Task: estimate the r2SCAN+rVV10 result for the reaction O-AlMe2* + H2O → O-AlMe(OH)* + CH4 (co-reactant's ligand exchange; following O-H* + AlMe3 → O-AlMe2* + CH4; the grafted Al is bonded to one O and one OH of the surface) on hydroxylated monoclinic HfO2(-111), with 2.3 terminal OH and 2.3 bridging OH per nm² (1.31 nm² cell).
Answer: H-C distance at the transition state (a bond that the reaction forms) 1.34 Å, Al-O distance at the transition state (a bond that the reaction forms) 3.07 Å, O-H distance at the transition state (a bond that the reaction breaks) 1.29 Å, Al-C distance at the transition state (a bond that the reaction breaks) 2.15 Å, Hf-C distance at the transition state (a bond that the reaction breaks) 3.96 Å and lower bound on the transition state's imaginary frequency 937 cm-1